Simulation summary

At the PBE level, Si substituting for Sb (site 1 of 6) in TaNb5Sb6 in Cm (5.56% Si) shows a theoretical energy separation between the highest filled and lowest empty states of 0.000 eV.
At the PW91 level, silver on the mercury site (next to 3 Se and 1 Te) in MgHg2SeTe2 in P3m1, #156 (Ag doping level: 25%) shows a theoretical energy separation between the highest filled and lowest empty states of 0.000 eV.
According to PBEsol, Pb substituting for In (next to 1 S and 3 Se) in a sheet of In2SSe2 (12.5% Pb) (remark: doubtful: the moment doesn't fit the electron count, so bands are partly filled on this k-mesh) has a theoretical energy separation between the highest filled and lowest empty states of 0.000 eV.
According to HSE06@PBE, chlorine on the oxygen site in nitratine (NaNO3) in R-3c, #167 (Cl doping level: 4.17%) has a theoretical energy separation between the highest filled and lowest empty states of 2.615 eV, a net magnetic moment of the simulation cell (spin only) of 1 Bohr magnetons and a max. atomic spin moment m_s of 0.178 Bohr magnetons.
At the LDA level, a neutral Mo vacancy (next to 6 Se) in W2Mo2Se7Te in P3m1 (36-atom cell) (remark: doubtful: the moment doesn't fit the electron count, so bands are partly filled on this k-mesh) shows a theoretical energy separation between the highest filled and lowest empty states of 0.000 eV.
According to optB88-vdW, Sn substituting for In (next to 1 In and 3 Se) in In2TeSe in P63mc (1 in 16) (remark: doubtful: the moment doesn't fit the electron count, so bands are partly filled on this k-mesh) has a theoretical energy separation between the highest filled and lowest empty states of 0.000 eV.
According to PBEsol, a neutral vacancy on the titanium sublattice in a sheet of HfTi2Se6 (periodic cell with 36 atoms) has a theoretical energy separation between the highest filled and lowest empty states of 0.000 eV.
According to HSE06, a neutral vacancy on the tungsten sublattice in WMoS4 in P-6m2, #187 (periodic cell with 24 atoms) has a theoretical energy separation between the highest filled and lowest empty states of 0.110 eV.
At the rev-vdW-DF2 level, a neutral selenium antisite on the antimony site (next to 3 Sb and 3 Se) in GeSb2Se2Te2 in R3m, #160 (periodic cell with 28 atoms) shows a theoretical energy separation between the highest filled and lowest empty states of 0.000 eV.
At the rev-vdW-DF2 level, I substituting for Te (3-fold site) in rhombohedral Sb2Te3 in R-3m (1 in 21) shows a theoretical energy separation between the highest filled and lowest empty states of 0.000 eV.
At the PBEsol level, hafnium on the yttrium site in cubic double perovskite Ba2YRuO6 (site fraction 1/4) (remark: doubtful: the moment doesn't fit the electron count, so bands are partly filled on this k-mesh) shows a theoretical energy separation between the highest filled and lowest empty states of 0.000 eV.
At the PBEsol level, a neutral indium antisite on the arsenic site in In2GaP2As in P3m1, #156 (periodic cell with 24 atoms) shows a theoretical energy separation between the highest filled and lowest empty states of 0.000 eV.
At the PBEsol level, lead on the indium site (next to 1 As and 3 Sb) in In3PAsSb in P3m1, #156 (site fraction 1/12) shows a theoretical energy separation between the highest filled and lowest empty states of 0.000 eV.
According to HSEsol, a neutral vacancy on the aluminum sublattice (next to 3 As and 1 Sb) in In3Al2As3Sb2 in Cm, #8 (periodic cell with 30 atoms) has a theoretical energy separation between the highest filled and lowest empty states of 0.000 eV.
According to HSE06, phosphorus on the oxygen site (site 3 of 3) in TiSi2O6 in C2, #5 (site fraction 1/24) has a theoretical energy separation between the highest filled and lowest empty states of 2.312 eV, a net magnetic moment of the simulation cell (spin only) of 1 Bohr magnetons and a max. atomic spin moment m_s of 0.351 Bohr magnetons.
At the r²SCAN+rVV10 level, cobalt on the ruthenium site in RuS2 in Pnnm, #58 (site fraction 1/8) shows a theoretical energy separation between the highest filled and lowest empty states of 0.000 eV.
At the PBE0 level, a neutral fluorine interstitial in Li8TiO6 in P6_3cm, #185 (periodic cell with 30 atoms) shows a theoretical energy separation between the highest filled and lowest empty states of 4.005 eV, a net magnetic moment of the simulation cell (spin only) of 1 Bohr magnetons and a max. atomic spin moment m_s of 0.488 Bohr magnetons.
According to B3LYP, nitrogen on the oxygen site (next to 1 Cd and 3 Zn) in CdZnO2 in P3m1, #156 (N doping level: 25%) has a theoretical energy separation between the highest filled and lowest empty states of 0.000 eV.
According to WC, germanium on the gallium site in InGaAs2 in P3m1, #156 (-1.5% biaxial strain in the (0001) plane, 1/9 doping) has a theoretical energy separation between the highest filled and lowest empty states of 0.000 eV.
According to PBE, nitrogen on the oxygen site in WO3 in Pm-3m, #221 (site fraction 1/24) has a theoretical energy separation between the highest filled and lowest empty states of 0.000 eV.
At the PBE0@PBE level, selenium on the chlorine site (next to 2 Zn) in MgZnCl4 in P-4m2, #115 (Se doping level: 6.25%) shows a theoretical energy separation between the highest filled and lowest empty states of 2.766 eV, a net magnetic moment of the simulation cell (spin only) of 1 Bohr magnetons and a max. atomic spin moment m_s of 0.376 Bohr magnetons.
According to HSE06, a neutral vacancy on the tin sublattice (6-fold site) in spinel Sn3N4 (periodic cell with 28 atoms) has a theoretical energy separation between the highest filled and lowest empty states of 0.000 eV, a net magnetic moment of the simulation cell (spin only) of 4 Bohr magnetons and a max. atomic spin moment m_s of 0.539 Bohr magnetons.
At the PBE+D3 level, silicon on the arsenic site (site 3 of 5) in In2Ga3As5 in R3m, #160 (Si doping level: 6.67%) shows a theoretical energy separation between the highest filled and lowest empty states of 0.000 eV.
At the LDA level, InAlPSb in R3m, #160 shows a theoretical energy separation between the highest filled and lowest empty states of 0.180 eV.
At the LDA level, a neutral Ga vacancy (site 1 of 3) in Ga3AlSb4 in R3m (32-atom cell) shows a theoretical energy separation between the highest filled and lowest empty states of 0.000 eV.
According to HSE06@PBE, a neutral O interstitial in CdZnIn4O8 in F-43m (28-atom cell) has a theoretical energy separation between the highest filled and lowest empty states of 1.986 eV.
At the r2SCAN level, germanium on the antimony site (site 6 of 6) in In2Ga3AlSb6 in P3m1, #156 (site fraction 1/18) shows a theoretical energy separation between the highest filled and lowest empty states of 0.000 eV.
At the HSE06@PBE level, nitrogen on the oxygen site (site 4 of 4) in PbGe2SiO8 in C2, #5 (N doping level: 12.5%) shows a theoretical energy separation between the highest filled and lowest empty states of 2.737 eV, a net magnetic moment of the simulation cell (spin only) of 1 Bohr magnetons and a max. atomic spin moment m_s of 0.334 Bohr magnetons.
According to HSE06, arsenic on the sulfur site (site 2 of 4) in HfSn3S8 in P2/m, #10 (As doping level: 6.25%) (remark: doubtful: the moment doesn't fit the electron count, so bands are partly filled on this k-mesh) has a theoretical energy separation between the highest filled and lowest empty states of 0.000 eV, a net magnetic moment of the simulation cell (spin only) of 1.24 Bohr magnetons and a max. atomic spin moment m_s of 0.362 Bohr magnetons.
According to HSEsol, GeBiSbSe4 in R3m, #160 (remark: doubtful: the step to a band edge, which was taken from another method's bands, may not hold here) has a theoretical energy separation between the highest filled and lowest empty states of 0.191 eV.
According to LDA, a neutral S vacancy in Ga4Se3S in P3m1 (32-atom cell) has a theoretical energy separation between the highest filled and lowest empty states of 0.306 eV.
According to r²SCAN+D4, a neutral vacancy on the antimony sublattice (next to 3 Ga and 1 In) in InGaAlSb3 in P3m1, #156 (periodic cell with 24 atoms) has a theoretical energy separation between the highest filled and lowest empty states of 0.000 eV.